DFT results

According to PBE+U, Gd2O2Se (P-3m1) (+1.5% uniaxial strain along [0001]) has a largest single-site spin moment (m_max) of 6.843 μ_B.